First-principles data

compound	space group	system	functional	remark	result
Zr<sub>3</sub>Al<sub>3</sub>C<sub>5</sub>(10-11) surface	P6<sub>3</sub>/mmc	top layer C, then Zr and, on the other side, top layer ZrAlC, then AlC	DFT (r2SCAN)	-	mean surface energy 3.18 J/m²; mean tensile surface stress averaged over directions -1.1 N/m
MgCdO<sub>2</sub>	R-3m	-	DFT (r2SCAN)	-	energy of formation -2.06 eV/atom
Ba2YHO3	P4/nmm	O vacancy, site 2c at 0.25 0.25 0.92, in the growth that favours it most	r²SCAN with HSE06 band edges	-	formation energy with Fermi level at valence band top (charge +2) -5.95 eV; formation energy with Fermi level at valence band top (charge +1) -3.05 eV; formation energy with Fermi level at valence band top (charge 0) 0.52 eV; formation energy with Fermi level at valence band top (charge -1) 4.91 eV; formation energy with Fermi level at valence band top (charge -2) 9.41 eV
rock-salt BaTe	Fm-3m	(100) surface, ending in BaTe over BaTe	r²SCAN+rVV10	-	tensile surface stress averaged over directions 0.5 N/m
Cd<sub>0.5</sub>Sr<sub>0.5</sub>CN<sub>2</sub>	R-3m	random substitutional alloy	DFT (r2SCAN)	-	volume 15.0 Å³/atom
Sr<sub>2</sub>InAlS<sub>5</sub>(010) surface	Cmc2<sub>1</sub>	top layer half a plane of S, then S, from the bulk band edges	DFT (r2SCAN)	-	ionization energy 6.75 eV
beta-tantalum oxynitride	P2<sub>1</sub>/c	Er dopant on a Ta site	r²SCAN with HSE06 band edges	4f levels left out	transition level above valence band (+4/+1) 0.71 eV; transition level below conduction band (+4/+1) 2.41 eV
ZrNi<sub>2</sub>Si<sub>2</sub>(103) surface	I4/mmm	top layer Ni, then Si	DFT (r2SCAN)	-	work function 4.44 eV